First-principles data

## Sr₂Ag₂Al [Fdd2], (101) face
PBEsol results
surface energy: 0.73 J/m²

## TaAu [P4/mmm], (001) face
r2SCAN results
surface energy: 2.22 J/m²

## MgPtIn [Pnma], (100) face
r2SCAN results
surface energy: 1.01 J/m²

## La₃Pd₄Ga₄ [Immm], (107) face
r2SCAN results
surface energy: 1.00 J/m²

## Hf₃Os [Immm], (112) face
r2SCAN results
surface energy: 2.06 J/m²

## NiRh₃Cd₂ [R-3m], (20-25) face, non-spin-polarized
r2SCAN results
surface energy: 1.64 J/m²

## Pb₁₆Zn₄Ti₄Nb₇AsO₄₈ [Cm], (021) face
r2SCAN results
surface energy: 0.78 J/m²

## Nb6Mo5Os [Immm], (121) surface
r2SCAN results
surface energy: 3.07 J/m²

## Ag₁₈MnN₆Se₅O₁₈ [P1], (111) face
r2SCAN results
surface energy: 0.49 J/m²

## YZrMn₄Ge₄ [P4/mmm], (103) face
r2SCAN results
surface energy: 0.97 J/m²

## Hg₂CdS₃ [Cc], (22-1) face
r2SCAN+rVV10 results
surface energy: 0.48 J/m²

## TbHf₂Co₉ [R-3m], (10-11) face
r2SCAN results
surface energy: 2.28 J/m²

## Sr₂ZrO₄ [Pbam], (001) face
r2SCAN results
surface energy: 1.11 J/m²

## Lu₂IrGa₈ [P4/mmm], (100) face
r2SCAN results
surface energy: 1.18 J/m²

## bcc elemental iron, (411) face
r2SCAN results
surface energy: 2.58 J/m²
observed: Fe (δ, Im-3m): mean surface energy 2.08 J/m² (at the melting point)

## CuGePS [Pca2₁], (010) face
r2SCAN results
surface energy: 0.35 J/m²

## HfTiSe₄ [P2/m], (100) face
r2SCAN+rVV10 results
surface energy: 0.17 J/m²

## NdMgGa [P-62m], (11-21) face
r2SCAN results
surface energy: 1.09 J/m²

## Fe₄CoAl₂ [R-3m], (01-18) face
r2SCAN results
surface energy: 2.25 J/m²

## CaPtCu [Imma], (101) face
r2SCAN+rVV10 results
surface energy: 1.36 J/m²

## InV2O6 [C2/m], (11-2) surface
r2SCAN results
remark: may be polar
surface energy: 0.89 J/m²

## Zn₂TeSe [I-42d], (102) face
r2SCAN+rVV10 results
surface energy: 0.48 J/m²

## Sr₃V₅O₁₂ [Ia-3d], (110) face
r2SCAN results
surface energy: 1.03 J/m²

## La₃HgN [Pm-3m], (210) face
r2SCAN results
surface energy: 0.92 J/m²

## WMo [Cmmm], (130) face
r2SCAN results
surface energy: 3.57 J/m²

## ScZr2Sb [P42/mmc], (221) surface
PBEsol results
surface energy: 1.48 J/m²

## AgCd2InS4 [Cm], (11-1) surface
r2SCAN results
surface energy: 0.40 J/m²

## NaCu₃Sb₂ [P-3m1], (01-13) face
r2SCAN results
surface energy: 0.58 J/m²

## Rb₂SeCl₄ [I4/mmm], (101) face
r2SCAN results
surface energy: 0.10 J/m²

## Zr₆Ru₇Al₁₆ [Fm-3m], (110) face
r2SCAN+rVV10 results
surface energy: 2.16 J/m²

## In₃₁IrTe₁₆Se₃₂ [Cm], (20-1) face
r2SCAN+rVV10 results
remark: may be polar
surface energy: 0.50 J/m²

## Zr₃Ti₂Al₃ [P6₃/mcm], (21-31) face
r2SCAN results
surface energy: 1.94 J/m²